* ZnPd₂In (Fm3̄m, No. 225): DFT (r2SCAN) lowest optical phonon at the zone centre (negative if imaginary) 113.4 cm⁻¹